Relaxed structures from a DFT study of the reaction H2O → OH* + H* (dissociative adsorption) on bare Ni(111)

They can include metastable forms and reference structures, such as a clean host or a free molecule. Learned potentials proposed many of the starting structures, and made any amorphous part.

A slab (H2Ni64O, net moment 50.5 μB), relaxed in r2SCAN+rVV10 with the first 32 atoms held:
67
Lattice="9.8011 0 0 -4.9006 8.488 0 0 0 22.5" pbc="T T F"
Ni 0 1.415 6
Ni 2.45 1.415 6
Ni 4.901 1.415 6
Ni 7.351 1.415 6
Ni -1.225 3.537 6
Ni 1.225 3.537 6
Ni 3.675 3.537 6
Ni 6.126 3.537 6
Ni -2.45 5.659 6
Ni 0 5.659 6
Ni 2.45 5.659 6
Ni 4.901 5.659 6
Ni -3.675 7.781 6
Ni -1.225 7.781 6
Ni 1.225 7.781 6
Ni 3.675 7.781 6
Ni 1.225 0.707 8.001
Ni 3.675 0.707 8.001
Ni 6.126 0.707 8.001
Ni 8.576 0.707 8.001
Ni 0 2.829 8.001
Ni 2.45 2.829 8.001
Ni 4.901 2.829 8.001
Ni 7.351 2.829 8.001
Ni -1.225 4.951 8.001
Ni 1.225 4.951 8.001
Ni 3.675 4.951 8.001
Ni 6.126 4.951 8.001
Ni -2.45 7.073 8.001
Ni 0 7.073 8.001
Ni 2.45 7.073 8.001
Ni 4.901 7.073 8.001
Ni 2.456 0.007 10.013
Ni -1.217 2.12 9.987
Ni 1.241 2.114 10.012
Ni 3.672 2.113 10.016
Ni 6.13 2.119 9.991
Ni -2.443 4.241 9.993
Ni 0.005 4.239 9.986
Ni 2.456 4.239 9.99
Ni 4.907 4.239 9.991
Ni -3.667 6.363 9.986
Ni -1.221 6.363 9.987
Ni 1.231 6.362 9.992
Ni 3.682 6.363 9.993
Ni -4.892 8.486 9.987
Ni 0.004 8.485 9.991
Ni 2.457 8.484 9.993
Ni -0.01 1.41 11.961
Ni 4.925 1.408 11.97
Ni 7.359 1.41 11.977
Ni -1.217 3.532 11.975
Ni 6.135 3.534 11.976
Ni 1.224 3.55 11.958
Ni 3.689 3.551 11.968
Ni -2.443 5.654 11.976
Ni 0.006 5.654 11.976
Ni 2.457 5.658 11.977
Ni 4.909 5.657 11.978
Ni -3.679 7.761 11.958
Ni -1.209 7.76 11.962
Ni 1.234 7.775 11.977
Ni 3.682 7.777 11.976
Ni 2.458 1.411 12.099
O 2.447 1.403 14.213
H 2.212 0.497 14.46
H 1.685 1.946 14.461

A slab (H2Ni64O, net moment 50.5 μB), relaxed in r2SCAN+rVV10 with the first 32 atoms held:
67
Lattice="9.8011 0 0 -4.9006 8.488 0 0 0 22.5" pbc="T T F"
Ni 0 1.415 6
Ni 2.45 1.415 6
Ni 4.901 1.415 6
Ni 7.351 1.415 6
Ni -1.225 3.537 6
Ni 1.225 3.537 6
Ni 3.675 3.537 6
Ni 6.126 3.537 6
Ni -2.45 5.659 6
Ni 0 5.659 6
Ni 2.45 5.659 6
Ni 4.901 5.659 6
Ni -3.675 7.781 6
Ni -1.225 7.781 6
Ni 1.225 7.781 6
Ni 3.675 7.781 6
Ni 1.225 0.707 8.001
Ni 3.675 0.707 8.001
Ni 6.126 0.707 8.001
Ni 8.576 0.707 8.001
Ni 0 2.829 8.001
Ni 2.45 2.829 8.001
Ni 4.901 2.829 8.001
Ni 7.351 2.829 8.001
Ni -1.225 4.951 8.001
Ni 1.225 4.951 8.001
Ni 3.675 4.951 8.001
Ni 6.126 4.951 8.001
Ni -2.45 7.073 8.001
Ni 0 7.073 8.001
Ni 2.45 7.073 8.001
Ni 4.901 7.073 8.001
Ni -1.218 2.119 9.991
Ni 1.231 2.128 10.014
Ni 3.679 2.119 9.988
Ni 6.131 2.118 9.993
Ni -2.442 4.241 9.992
Ni 0.016 4.234 10.017
Ni 2.447 4.235 10.014
Ni 4.906 4.242 9.987
Ni -3.67 6.363 9.994
Ni -1.219 6.36 9.992
Ni 1.231 6.36 9.991
Ni 3.683 6.361 9.987
Ni -4.893 8.484 9.988
Ni -2.446 8.485 9.987
Ni 0.006 8.485 9.994
Ni 2.456 8.484 9.992
Ni -0.003 1.394 11.962
Ni 2.468 1.395 11.96
Ni 4.908 1.41 11.977
Ni 7.354 1.408 11.977
Ni -1.236 3.529 11.97
Ni 3.701 3.531 11.96
Ni 6.131 3.532 11.978
Ni -2.445 5.654 11.976
Ni 0 5.672 11.97
Ni 2.467 5.672 11.96
Ni 4.908 5.655 11.977
Ni -3.668 7.776 11.976
Ni -1.22 7.777 11.978
Ni 1.232 7.78 11.977
Ni 3.683 7.776 11.977
Ni 1.231 3.533 12.1
O 1.256 3.52 14.211
H 1.359 2.589 14.456
H 2.089 3.948 14.457

A slab (H2Ni64O, net moment 49.8 μB), relaxed in r2SCAN+rVV10 with the first 32 atoms held:
67
Lattice="9.8011 0 0 -4.9006 8.488 0 0 0 22.5" pbc="T T F"
Ni 0 1.415 6
Ni 2.45 1.415 6
Ni 4.901 1.415 6
Ni 7.351 1.415 6
Ni -1.225 3.537 6
Ni 1.225 3.537 6
Ni 3.675 3.537 6
Ni 6.126 3.537 6
Ni -2.45 5.659 6
Ni 0 5.659 6
Ni 2.45 5.659 6
Ni 4.901 5.659 6
Ni -3.675 7.781 6
Ni -1.225 7.781 6
Ni 1.225 7.781 6
Ni 3.675 7.781 6
Ni 1.225 0.707 8.001
Ni 3.675 0.707 8.001
Ni 6.126 0.707 8.001
Ni 8.576 0.707 8.001
Ni 0 2.829 8.001
Ni 2.45 2.829 8.001
Ni 4.901 2.829 8.001
Ni 7.351 2.829 8.001
Ni -1.225 4.951 8.001
Ni 1.225 4.951 8.001
Ni 3.675 4.951 8.001
Ni 6.126 4.951 8.001
Ni -2.45 7.073 8.001
Ni 0 7.073 8.001
Ni 2.45 7.073 8.001
Ni 4.901 7.073 8.001
Ni 0.014 0.002 10.005
Ni 2.448 0.006 10.004
Ni 4.903 0.014 9.995
Ni 7.358 0.002 9.988
Ni -1.202 2.109 10.023
Ni 1.234 2.11 10.003
Ni 3.663 2.11 10.019
Ni 6.128 2.123 9.977
Ni 0.004 4.237 9.988
Ni 2.467 4.231 9.996
Ni 4.907 4.238 9.978
Ni 7.343 4.234 9.988
Ni -3.67 6.384 10.023
Ni -1.225 6.366 9.988
Ni 1.23 6.364 9.996
Ni 3.685 6.362 9.988
Ni -0.045 1.441 12.04
Ni 2.494 1.433 12.045
Ni 4.919 1.402 11.995
Ni 7.352 1.404 11.967
Ni -1.225 3.547 11.968
Ni 3.68 3.549 11.994
Ni 6.141 3.539 11.988
Ni 1.226 3.585 11.96
Ni -2.435 5.644 11.969
Ni 0.004 5.655 11.979
Ni 2.453 5.659 11.977
Ni 4.897 5.655 11.97
Ni -3.669 7.717 12.042
Ni -1.178 7.748 11.959
Ni 1.232 7.773 11.976
Ni 3.636 7.75 11.964
H 4.916 2.826 12.928
O 1.223 0.699 13.33
H 1.235 0.708 14.292

A slab (H2Ni64O, net moment 49.9 μB), relaxed in r2SCAN+rVV10 with the first 32 atoms held:
67
Lattice="9.8011 0 0 -4.9006 8.488 0 0 0 22.5" pbc="T T F"
Ni 0 1.415 6
Ni 2.45 1.415 6
Ni 4.901 1.415 6
Ni 7.351 1.415 6
Ni -1.225 3.537 6
Ni 1.225 3.537 6
Ni 3.675 3.537 6
Ni 6.126 3.537 6
Ni -2.45 5.659 6
Ni 0 5.659 6
Ni 2.45 5.659 6
Ni 4.901 5.659 6
Ni -3.675 7.781 6
Ni -1.225 7.781 6
Ni 1.225 7.781 6
Ni 3.675 7.781 6
Ni 1.225 0.707 8.001
Ni 3.675 0.707 8.001
Ni 6.126 0.707 8.001
Ni 8.576 0.707 8.001
Ni 0 2.829 8.001
Ni 2.45 2.829 8.001
Ni 4.901 2.829 8.001
Ni 7.351 2.829 8.001
Ni -1.225 4.951 8.001
Ni 1.225 4.951 8.001
Ni 3.675 4.951 8.001
Ni 6.126 4.951 8.001
Ni -2.45 7.073 8.001
Ni 0 7.073 8.001
Ni 2.45 7.073 8.001
Ni 4.901 7.073 8.001
Ni 0.015 0.004 10.001
Ni 2.444 0.017 10.021
Ni 4.899 0.003 9.989
Ni 7.36 -0.001 9.987
Ni -1.2 2.111 10.019
Ni 1.229 2.114 10.005
Ni 3.656 2.112 10.022
Ni 6.128 2.122 9.981
Ni -2.446 4.24 9.98
Ni 0.016 4.232 9.996
Ni 2.456 4.233 9.983
Ni 4.897 4.236 9.985
Ni -3.67 6.383 10.017
Ni -1.224 6.365 9.986
Ni 1.232 6.36 9.997
Ni 3.685 6.361 9.987
Ni -0.056 1.432 12.039
Ni 4.935 1.403 11.967
Ni 7.341 1.412 11.969
Ni -1.228 3.544 11.966
Ni 6.141 3.532 11.959
Ni 1.229 3.589 11.985
Ni 3.709 3.557 11.987
Ni -2.432 5.638 11.967
Ni 4.906 5.645 11.966
Ni 0.005 5.661 11.975
Ni 2.457 5.671 11.976
Ni -3.67 7.705 12.033
Ni -1.174 7.752 11.962
Ni 1.23 7.778 11.981
Ni 3.636 7.752 11.959
Ni 2.505 1.439 12.107
H 2.506 2.978 12.951
O 1.176 0.647 13.334
H 1.159 0.646 14.295

A slab (H2Ni64O, net moment 49.9 μB), relaxed in r2SCAN+rVV10 with the first 32 atoms held:
67
Lattice="9.8011 0 0 -4.9006 8.488 0 0 0 22.5" pbc="T T F"
Ni 0 1.415 6
Ni 2.45 1.415 6
Ni 4.901 1.415 6
Ni 7.351 1.415 6
Ni -1.225 3.537 6
Ni 1.225 3.537 6
Ni 3.675 3.537 6
Ni 6.126 3.537 6
Ni -2.45 5.659 6
Ni 0 5.659 6
Ni 2.45 5.659 6
Ni 4.901 5.659 6
Ni -3.675 7.781 6
Ni -1.225 7.781 6
Ni 1.225 7.781 6
Ni 3.675 7.781 6
Ni 1.225 0.707 8.001
Ni 3.675 0.707 8.001
Ni 6.126 0.707 8.001
Ni 8.576 0.707 8.001
Ni 0 2.829 8.001
Ni 2.45 2.829 8.001
Ni 4.901 2.829 8.001
Ni 7.351 2.829 8.001
Ni -1.225 4.951 8.001
Ni 1.225 4.951 8.001
Ni 3.675 4.951 8.001
Ni 6.126 4.951 8.001
Ni -2.45 7.073 8.001
Ni 0 7.073 8.001
Ni 2.45 7.073 8.001
Ni 4.901 7.073 8.001
Ni 0.013 0.003 10.002
Ni 2.445 0.009 10.01
Ni 4.902 0.008 9.988
Ni 7.358 0 9.988
Ni -1.202 2.108 10.021
Ni 1.234 2.107 10.01
Ni 3.663 2.11 10.018
Ni 6.125 2.118 9.98
Ni 0.008 4.236 9.989
Ni 2.462 4.234 9.989
Ni 4.901 4.239 9.981
Ni 7.349 4.238 9.984
Ni -3.671 6.385 10.022
Ni -1.224 6.37 9.989
Ni 1.231 6.364 9.998
Ni 3.684 6.364 9.988
Ni -0.049 1.441 12.036
Ni 4.925 1.414 11.996
Ni 7.341 1.409 11.966
Ni -1.228 3.548 11.971
Ni 6.147 3.542 11.962
Ni 1.216 3.591 11.959
Ni 3.694 3.551 11.998
Ni -2.437 5.641 11.972
Ni 4.896 5.644 11.969
Ni 0.004 5.656 11.98
Ni 2.456 5.658 11.976
Ni -3.672 7.715 12.037
Ni -1.179 7.738 11.959
Ni 1.23 7.777 11.975
Ni 3.635 7.752 11.962
Ni 2.507 1.441 12.089
H 3.766 2.171 12.98
O 1.194 0.682 13.334
H 1.201 0.683 14.296
